At the r²SCAN+rVV10 level, dirhodium phosphide (110) on top of Sr3As4(010) shows a shortest interfacial contact distance of 2.39 angstrom and an interfacial dipole shift of 1.55 eV.